Calculated properties

| compound | symmetry | functional | result |
|---|---|---|---|
| BaP<sub>3</sub>Pt<sub>2</sub> | P2<sub>1</sub>/c, monoclinic | r²SCAN | rms displacement at 298 K (P, a) 0.081 Å; rms displacement at 298 K (P, b) 0.068 Å; rms displacement at 298 K (P, c) 0.097 Å |
| AgBr<sub>3</sub>Rb<sub>2</sub> | Pnma, orthorhombic | r2SCAN+rVV10 | rms displacement at 298 K (Br, a) 0.168 Å; rms displacement at 298 K (Br, b) 0.165 Å; rms displacement at 298 K (Br, c) 0.168 Å |
| CuFeLa<sub>2</sub>O<sub>6</sub> | R-3, rhombohedral | r2SCAN+U | rms displacement at 298 K (O, c) 0.101 Å; rms displacement at 298 K (O, perpendicular to c) 0.088 Å |
| F<sub>6</sub>TiZn | R-3, rhombohedral | r²SCAN | rms displacement at 298 K (Zn, c) 0.090 Å; rms displacement at 298 K (Zn, perpendicular to c) 0.095 Å; rms displacement at 298 K (Ti, c) 0.080 Å; rms displacement at 298 K (Ti, perpendicular to c) 0.086 Å; rms displacement at 298 K (F, c) 0.123 Å; rms displacement at 298 K (F, perpendicular to c) 0.122 Å |
| D019 Co<sub>3</sub>Pt | P6<sub>3</sub>/mmc, hexagonal | r²SCAN | rms displacement at 298 K (Co, c) 0.063 Å; rms displacement at 298 K (Co, perpendicular to c) 0.066 Å; rms displacement at 298 K (Pt, c) 0.064 Å; rms displacement at 298 K (Pt, perpendicular to c) 0.058 Å |
| Mg2Al2Te2Se3 | P-3m1 | r2SCAN+rVV10 | rms displacement at 298 K (Se, c) 0.108 Å; rms displacement at 298 K (Se, perpendicular to c) 0.115 Å |
| Al<sub>2</sub>Co<sub>3</sub>Ga | P4/mmm, tetragonal | r²SCAN | rms displacement at 298 K (Co, c) 0.059 Å; rms displacement at 298 K (Co, perpendicular to c) 0.060 Å; rms displacement at 298 K (Ga, c) 0.061 Å; rms displacement at 298 K (Ga, perpendicular to c) 0.062 Å; rms displacement at 298 K (Al, c) 0.061 Å; rms displacement at 298 K (Al, perpendicular to c) 0.063 Å |
| CuInAl4S8 | R3m | r²SCAN | rms displacement at 298 K (S, c) 0.082 Å; rms displacement at 298 K (S, perpendicular to c) 0.081 Å |
| Al<sub>2</sub>S<sub>5</sub>Zn<sub>2</sub> | P2<sub>1</sub>, monoclinic | r²SCAN | rms displacement at 298 K (Zn, a) 0.109 Å; rms displacement at 298 K (Zn, b) 0.107 Å; rms displacement at 298 K (Zn, c) 0.108 Å; rms displacement at 298 K (Al, a) 0.093 Å; rms displacement at 298 K (Al, b) 0.094 Å; rms displacement at 298 K (Al, c) 0.092 Å |
| LaO<sub>6</sub>ScTe | P-31c, trigonal | r²SCAN | rms displacement at 298 K (O, c) 0.093 Å; rms displacement at 298 K (O, perpendicular to c) 0.089 Å |
| BeInLa<sub>3</sub>S<sub>7</sub> | P6<sub>3</sub>, hexagonal | r²SCAN | rms displacement at 298 K (S, c) 0.097 Å; rms displacement at 298 K (S, perpendicular to c) 0.096 Å |
| Sr3AgF7 | Cmcm | r²SCAN | rms displacement at 298 K (F, a) 0.113 Å; rms displacement at 298 K (F, b) 0.154 Å; rms displacement at 298 K (F, c) 0.114 Å |